Simulation summary

| formula | symmetry | case | method | remark | result |
|---|---|---|---|---|---|
| LiTlSe₂ | I4̄2d | Ga at the Tl position, 1 of 8 replaced | evGW0@r2SCAN | - | calculated largest gap near EF 1.771 eV; calculated energy gap between occupied and unoccupied states 1.771 eV |
| Ag₃PO₄ | P1̄ | Si at the P position, 1 of 4 replaced | mBEEF | - | calculated largest gap near EF 0.842 eV; calculated energy gap between occupied and unoccupied states 0.000 eV |
| KBaCoH₆ | F4̄3m | neutral H vacancy defect, cell size N_atoms = 36 | r2SCAN | - | calculated largest gap near EF 1.508 eV; calculated energy gap between occupied and unoccupied states 1.508 eV |
| In₅GaP₆ | P1 | - | r2SCAN+SOC | - | calculated largest gap near EF 1.147 eV; calculated energy gap between occupied and unoccupied states 1.147 eV |
| Na2TlInS4 | P2/m | As substituting for S (next to 2 In, 3 Na and 1 Tl), 1 in 16 | vdW-DF-cx | - | calculated largest gap near EF 0.421 eV; calculated energy gap between occupied and unoccupied states 0.000 eV |
| Mg2CdZn2O5 | I-4m2 | - | HISS | - | calculated largest gap near EF 3.557 eV; calculated energy gap between occupied and unoccupied states 3.557 eV |
| scheelite-type BaWO₄ | - | - | vdW-DF2 | - | calculated largest gap near EF 4.833 eV; calculated energy gap between occupied and unoccupied states 4.833 eV |
| Ba₆ZrO₈ | I4/mmm | K at the Ba position, 1 of 12 replaced | LDA | - | calculated largest gap near EF 2.670 eV; calculated energy gap between occupied and unoccupied states 0.000 eV |
| Cs₂RbScAt₆ | Fm3̄m | - | B3LYP | - | calculated largest gap near EF 3.414 eV; calculated energy gap between occupied and unoccupied states 3.414 eV |
| ordered Mg₀.₆₂₅Zn₀.₃₇₅O | P2/m | Li at the Mg position (site 2 of 3), 1 of 10 replaced | HSE06 | - | calculated largest gap near EF 4.361 eV; calculated energy gap between occupied and unoccupied states 0.000 eV; net spin magnetization integrated over the cell 1 Bohr magnetons; largest atomic spin magnetic moment 0.119 Bohr magnetons |
| Ba4SeTe3 | Cmmm | neutral Ba vacancy (next to 2 Se and 4 Te), 32-atom cell | r2SCAN | doubtful: the moment doesn't fit the electron count, so bands are partly filled on this k-mesh | calculated largest gap near EF 1.994 eV; calculated energy gap between occupied and unoccupied states 0.000 eV |
| ordered Cs₀.₅Rb₀.₅SbS₂ | C2 | neutral Cs vacancy defect, cell size N_atoms = 32 | TASK | - | calculated largest gap near EF 2.917 eV; calculated energy gap between occupied and unoccupied states 0.000 eV |